{"formula": "intermetallic Sr2AgHg", "sg": "Amm2", "xc": "r2SCAN", "lowest Γ-point phonon frequency excluding acoustic modes (imaginary reported as negative) [cm^-1]": 61.45}
{"formula": "intermetallic LaMgAuAg", "sg": "R3m", "xc": "PBEsol", "ρ(300 K) [uOhm cm]": 20.7}
{"formula": "KTO", "sg": "Pm-3m", "case": "initial space group: Pm-3m", "xc": "PBEsol", "cell parameter a [Å]": 3.985, "crystallographic density D_x [g/cc]": 7.032, "avg. NN distance r_NN [Å]": 2.158, "shortest Ta nearest-neighbor distance [Å]": 1.993, "experiment": "a = 3.989 Å (single crystal), density 7.015 g/cm³ (cubic, single crystal)"}
{"formula": "Rb3NbSe4", "sg": "I-43m", "xc": "r2SCAN", "conduction-band effective mass [m₀]": 0.99}
{"formula": "SrAsH", "sg": "P21/m", "case": "biaxially strained by +1.6% in the (010) plane", "xc": "DD-RSH-CAM", "calculated lowest direct band-gap energy E_dir [eV]": 1.664}
{"formula": "indium aluminum phosphide (InAl4P5)", "sg": "I-4", "xc": "HSE06", "formation energy from the elements [eV atom⁻¹]": -0.65}
{"formula": "Ru4SrBaGe2AsP", "sg": "Amm2", "xc": "r2SCAN", "average volume per atom [Å³ per atom]": 20.0}
{"formula": "LaNiCuGa", "sg": "R3m", "xc": "r2SCAN", "formation energy from the elements [eV atom⁻¹]": -0.43}